First-principles data

## β-Ga$_2$O$_3$, Si$_{\mathrm{i}}$ defect, direction-averaged, q = +4, n$_{def}$ = 1e20 cm⁻³, carrier-phonon scattering not included
PBEsol (partly with r2SCAN force constants) + T-matrix and Boltzmann transport results
remark: the same calculation in r2SCAN missed its lab check on dopants that give free carriers; the defect's scattering is probably a little low; probably a little high, from the phonon mesh; rough, as a distortion around the defect is nearly unstable
reduction in lattice thermal conductivity at 300 K: 49 %
additional thermal resistivity at 300 K: 58 m K/kW

## 3C-SiC, Ca$_{\mathrm{C}}$ defect, charge state +2, off-center Ca, free-carrier scattering neglected, defect concentration 1×10²⁰ cm⁻³
HSE06 (partly with r2SCAN force constants) + T-matrix and Boltzmann transport results
remark: the same calculation in r2SCAN missed its lab check on dopants that give free carriers; the defect's scattering is probably a little low; may not be converged in the phonon mesh; from a small supercell, whose images affect the defect strongly
reduction in lattice thermal conductivity at 300 K: 65 %
additional thermal resistivity at 300 K: 3.5 m K/kW

## corundum (Al$_2$O$_3$), Hf$_{\mathrm{Al}}$ defect, direction-averaged, q = -1, n$_{def}$ = 1e20 cm⁻³, carrier-phonon scattering not included
PBEsol (partly with r2SCAN force constants) + T-matrix and Boltzmann transport results
remark: the same calculation in r2SCAN missed its lab check on dopants that give free carriers; the defect's scattering is probably a little low; may not be converged in the phonon mesh
reduction in lattice thermal conductivity at 300 K: 40 %
additional thermal resistivity at 300 K: 18 m K/kW

## bixbyite In2O3 (Ia-3), Ru on In's site, S6-symmetric In site, charge +2, 3 unpaired electrons, no free-carrier scattering, 1e20 defects/cm³
PBEsol (partly with r2SCAN force constants) + T-matrix and Boltzmann transport results
remark: the same calculation in r2SCAN missed its lab check on dopants that give free carriers; the defect's scattering is probably a little low; leaves out scattering by the defect's spin or reorientation; the change in the bonds probably reaches beyond the atoms calculated
reduction in lattice thermal conductivity at 300 K: 8.0 %
additional thermal resistivity at 300 K: 6.8 m K/kW

## ZnInGaO4 (R3m), Mn on Zn's site, ordered model, charge +1, 4 unpaired electrons, no free-carrier scattering, 1e20 defects/cm³, averaged over directions
r2SCAN + T-matrix and Boltzmann transport results
remark: this method missed its lab check on dopants that give free carriers; the defect's scattering is probably a little low; leaves out scattering by the defect's spin or reorientation; the real, disordered material conducts heat much less well; probably a little high, from the phonon mesh
reduction in lattice thermal conductivity at 300 K: 9.1 %
additional thermal resistivity at 300 K: 4.2 m K/kW

## sphalerite ZnSe, F$_{\mathrm{Se}}$ defect, charge state +1, off-center F, free-carrier scattering neglected, defect concentration 1×10²⁰ cm⁻³
r2SCAN + T-matrix and Boltzmann transport results
remark: this method missed its lab check on dopants that give free carriers; the defect's scattering is probably a little low; rough, as a distortion around the defect is nearly unstable
reduction in lattice thermal conductivity at 300 K: 52 %
additional thermal resistivity at 300 K: 60 m K/kW

## zinc-blende InAs (F$\bar{4}$3m), Mn$_{\mathrm{In}}$ defect, defect conc. 1E20/cm3, q = -1, 5 unpaired e⁻, excl. free-carrier scattering
r2SCAN + T-matrix and Boltzmann transport results
remark: this method missed its lab check on dopants that give free carriers; the defect's scattering is probably a little low; leaves out scattering by the defect's spin or reorientation; the change in the bonds probably reaches beyond the atoms calculated; the host's gap nearly or wholly closes in this functional
reduction in lattice thermal conductivity at 300 K: 25 %
additional thermal resistivity at 300 K: 14 m K/kW

## β-Si$_3$N$_4$ (P6$_3$/m), vanadium replacing Si, direction-averaged, q = +1, n$_{def}$ = 1e20 cm⁻³, carrier-phonon scattering not included
PBEsol (partly with r2SCAN force constants) + T-matrix and Boltzmann transport results
remark: the same calculation in r2SCAN missed its lab check on dopants that give free carriers; the defect's scattering is probably a little low; this method makes the pure crystal's conductivity far too high; a defect's relative effect may be much too large
reduction in lattice thermal conductivity at 300 K: 39 %